{"formula": "LiTiO₃", "sg": "#99", "xc": "DFT (r2SCAN)", "formation energy from the elements [eV atom⁻¹]": -2.44}